HSE06 gives cubic MgPt6Cu (Fm-3m) (remark: without LO-TO splitting) a top zone-centre optical mode of 287 cm⁻¹.

PBEsol predicts that tetragonal HgMnPd (P4/nmm) (remark: not the ground state) has an electronic DOS in a window of about ±0.2 eV centered on the Fermi energy of 0.688 states/eV per atom, a spin polarisation in the vicinity of the Fermi level of 51.03 %, a single-crystal elastic constant C11 of 167.4 GPa, a single-crystal elastic constant C12 of 86.47 GPa, a single-crystal elastic constant C13 of 99.34 GPa and a single-crystal elastic constant C33 of 127.1 GPa.